DFT results

Compound  System  Theory  Remark  Result
Nb3/Ag(111)  lowest-energy structure lying parallel to the surface  r²SCAN+rVV10  -  shortest intracluster Nb–Nb distance 2.41 Å; d_min(Ag_surf) 2.82 Å; overall charge state of the cluster from Bader charge analysis 1.07 e; m_s of the cluster (Hirshfeld, net) 0.0 μB; energy to detach the cluster from the support with its shape held frozen (positive if bound) 6.07 eV
Nb5 cluster adsorbed on clean TaC(100)  lowest-energy structure lying parallel to the surface  r²SCAN+rVV10  -  shortest intracluster Nb–Nb distance 2.56 Å; d_min(C_surf) 2.03 Å; overall charge state of the cluster from Bader charge analysis 1.57 e; m_s of the cluster (Hirshfeld, net) 2.9 μB; energy to detach the cluster from the support with its shape held frozen (positive if bound) 17.87 eV
Nb4/Pt(111)  lowest-energy structure lying parallel to the surface  r²SCAN+rVV10  the program warned about an electronic state  shortest intracluster Nb–Nb distance 2.64 Å; d_min(Pt_surf) 2.45 Å; overall charge state of the cluster from Bader charge analysis 3.24 e; m_s of the cluster (Hirshfeld, net) 0.2 μB; energy to detach the cluster from the support with its shape held frozen (positive if bound) 17.15 eV
cluster of 3 Nb atoms on the clean β-Si3N4(0001) surface  lowest-energy structure lying parallel to the surface  r²SCAN+rVV10  the surface is metastable, as it has a lower form  shortest intracluster Nb–Nb distance 2.43 Å; d_min(N_surf) 1.95 Å; overall charge state of the cluster from Bader charge analysis 3.27 e; m_s of the cluster (Hirshfeld, net) 1.6 μB; energy to detach the cluster from the support with its shape held frozen (positive if bound) 15.67 eV
Nb_5 on clean Ti-terminated TiN(111)  lowest-energy structure lying parallel to the surface  GGA-PBEsol  includes a change of the slab's own moment; the slab's magnetism may be an artefact  shortest intracluster Nb–Nb distance 2.43 Å; d_min(Ti_surf) 2.61 Å; overall charge state of the cluster from Bader charge analysis -1.86 e; m_s of the cluster (Hirshfeld, net) 0.0 μB; energy to detach the cluster from the support with its shape held frozen (positive if bound) 15.98 eV
Nb4 adsorbed on single-layer 1T-HfS2  lowest-energy structure lying parallel to the surface  r²SCAN+rVV10  the flat form isn't level  shortest intracluster Nb–Nb distance 2.39 Å; d_min(S_surf) 2.44 Å; overall charge state of the cluster from Bader charge analysis 2.35 e; m_s of the cluster (Hirshfeld, net) 0.0 μB; energy to detach the cluster from the support with its shape held frozen (positive if bound) 8.35 eV
Nb6 cluster adsorbed on clean GaN(10-10)  lowest-energy structure lying parallel to the surface  r²SCAN+rVV10  the program warned about an electronic state; the flat form isn't level  shortest intracluster Nb–Nb distance 2.32 Å; d_min(N_surf) 1.92 Å; overall charge state of the cluster from Bader charge analysis 2.70 e; m_s of the cluster (Hirshfeld, net) 1.9 μB; energy to detach the cluster from the support with its shape held frozen (positive if bound) 15.11 eV